{"compound": "atomic carbon adsorbed on iridium (211) with oxygen preadsorbed at 5.5 atoms/nm²", "system": "1.09 nm² cell", "method": "optB88-vdW//rev-vdW-DF2", "remark": "the same calculation in rev-vdW-DF2 missed its lab check on clean surfaces", "formation energy w.r.t. CH4(g) + H2(g) [eV]": 1.58, "adsorption energy relative to that on the clean surface (positive = destabilized) [eV]": 0.26}